Simulation summary

With DD-PBE0 on HSE06 geometries, we obtain for Sc_Al-N_i in aluminum nitride (charge 0, spin 1/2, about Cs symmetry, nucleus: N with 1 N at 1.34 Å, 2 Al at 1.81 to 2.03 Å and 1 Sc at 2.08 Å, part of the defect and with the most spin, mean of 2 alike) a ¹⁴N Fermi contact hyperfine constant of 16.3 MHz, a nitrogen-14 anisotropic hyperfine parameter (A∥ − a)/2 of 22.0 MHz, a ¹⁴N NQCC of -4.14 MHz and a Voronoi spin population of the atom of 0.405 electrons.
With PBEsol ΔSCF on HSE06 geometries, we obtain for an O atom (bonded to 1 H at 0.97 Å and 2 Hf at 2.15 to 2.18 Å; bonded to the added H; 0.1 Å into the amorphous InGa3Zn2O8 from the interface) at an O vacancy with added 2 H (charge +4; 1.0 Å into the amorphous HfO2 from the interface) in a stack of HfO2 on InGa3Zn2O8 (both amorphous) (remark: atoms' shifts narrowly missed their lab check; one small model of the interface; includes a wider rearrangement of the stack; the passivant doesn't stay bonded at the defect) a ΔE_B(O 1s) referenced to the average line position inside the a-InGa3Zn2O8 layer without the defect of 1.42 eV, an initial-state (IS) core-level shift ΔE_IS of O 1s, with the mean binding energy inside the defect-free amorphous InGa3Zn2O8 taken as zero of 0.64 eV and an O 1s CLS, screening part (ref. mean line inside defect-free a-InGa3Zn2O8) of 0.78 eV.
With RPBE//rev-vdW-DF2, we obtain for the conversion of adsorbed CH3CH2OH to adsorbed CH2CH2OH plus adsorbed hydrogen on Ir(111) covered beforehand by 1.9 hfac per nm² (1.61 nm² cell, hfac: hexafluoroacetylacetonate) a reverse E_a relative to isolated adsorbed products of 0.25 eV.
Calculations on the reaction CNC(CH3)NC* + O* → CNC(CH2)NC* + OH* on Ni(111) with RPBE//rev-vdW-DF2 (remark: not checked against measurements) yield a ΔE of reaction with adsorbates at infinite separation of 0.94 eV.
Calculations on an In atom (bonded to 6 O at 2.07 to 2.36 Å) (the lower in coupling of 2 such) in a-InGaZnO (In:Ga:Zn = 2:3:1) (defect-free, quenched sample 6) with HSE06 on r²SCAN geometries (remark: such values missed their lab check, which had only other elements; a learned potential made the glass) yield an indium-115 quadrupolar coupling C_Q of -245 MHz.
Calculations on sliding parallel WSi2N4 bilayer, from AbBcBbA BcCaCcB to AbBcBbA CaAbAaC stacking (under a vertical pressure of 1 GPa, sites lettered from the bottom, anions in capitals) with r²SCAN+rVV10 (remark: not checked against measurements) yield a lattice parameter fixed to that of the isolated monolayer of 2.895 Å, a change in the potential step ΔV = V(vacuum above) − V(vacuum below) of -326.8 mV, a switchable P_2D (half the absolute change in vertical dipole per area) of 1.447 pC/m, an activation energy for interlayer sliding of 16.28 meV per unit cell, a barrier height per unit area along the sliding path of 2.243 meV/Å² and a maximum interlayer shear stress of 672 MPa.
Calculations on Ga adatom on free-standing 1H-phase MoS2 monolayer with three missing S columns about a single ring (where it lands, in a periodic sheet of 75 atoms) with HSE06+rVV10 on r²SCAN+rVV10 geometries yield a HOMO energy referenced to vacuum at the atom-bearing face of -5.86 eV and a bottom empty electronic level, measured from the vacuum level on the side where the atom sits of -4.91 eV.
With r²SCAN, we obtain for a Ga atom (bonded to 5 O at 1.86 to 2.16 Å) in amorphous In-Ga oxide (In:Ga = 1:2) (defect-free, quenched sample 3) (remark: such values missed their lab check; a learned potential made the glass) a ⁷¹Ga quadrupole coupling C_Q (eQV_zz/h) of 12.9 MHz and a quadrupolar asymmetry of 0.81.
Calculations on the conversion of adsorbed H2O to adsorbed OH plus adsorbed hydrogen on Rh(211) covered beforehand by 1.7 hfac per nm² (1.78 nm² cell, hfac: hexafluoroacetylacetonate) with r²SCAN+rVV10//rev-vdW-DF2 (remark: the same calculation in rev-vdW-DF2 missed its lab check on clean surfaces' barriers; the layer has a lower arrangement that the search missed; counts from the reactant's rearranged layer; the search may have missed a lower arrangement of the layer; any barrier to entering the layer is left out; the slab's lower magnetic state isn't used) yield an apparent activation energy relative to the gas-phase reactant of -0.04 eV.
Calculations on C on As's site next to Si on B's site in cubic BAs (F-43m) (charge 0, C3v symmetry, local vibrational mode: the 8th highest of 9, 2-fold degenerate, in a phonon gap) with r²SCAN yield a fraction of the mode's kinetic energy localized on the defect's C atom of 0.25, a fraction of the mode's kinetic energy localized on the defect's Si atom of 0.24, a largest single-atom fractional contribution to the mode kinetic energy among the 3 B neighbors 1.72 Å away from the C of the defect of 0.10, a kinetic energy fraction of the mode localized on the 2nd largest contributor of the 3 B neighbors at 1.72 Å from the defect C of 0.10, a fraction of the mode's kinetic energy on a B atom 1.72 Å from the defect's C atom (3rd largest fraction among 3 such atoms) of 0.10 and a highest single-atom kinetic energy fraction of the mode among 3 As neighbors at 2.33 Å from the defect Si atom of 0.03.
Calculations on Ge_Zr-Mg_Zr in monoclinic zirconia (P2_1/c, #14) (charge -1, spin 1/2, about C1 symmetry, nucleus: Zr with 7 O at 2.09 to 2.21 Å, 3.12 Å from the atom with the most spin) with PBEsol on HSE06 geometries (remark: this charge is never the stable one) yield a quadrupolar coupling constant of ⁹¹Zr of -22.7 MHz and a Voronoi spin population of the atom of -0.004 electrons.
With BEEF-vdW on rev-vdW-DF2 geometries, we obtain for an ordered monolayer of the sulfonic acid C4H10O3S (R-SO3H → RSO3* + ½ H2, R = butyl) on pristine Pt(111) (remark: this kind of calculation missed its lab check; at one density or more, includes a rearrangement of the surface) a molecular areal density of lowest energy per molecule (candidates 3.75, 4.28 and 5) of 4.28 molecules/nm².